Simulation summary

r2SCAN run on Sn3Zr4GaTe2S2 (#111), (001) slab, slab: large finished: adsorption energy of F by r2SCAN = -0.80 eV
r2SCAN run on Al8Ru5 (#139), (001) slab, slab: large finished: adsorption energy of F by r2SCAN = -1.96 eV
r2SCAN run on Ti2V3CrB2C4 (Amm2), (001) surface finished: adsorption energy of F by r2SCAN = -0.70 eV
r2SCAN run on Mo5N9 (#187), (0001) slab, slab: large finished: adsorption energy of F by r2SCAN = 1.18 eV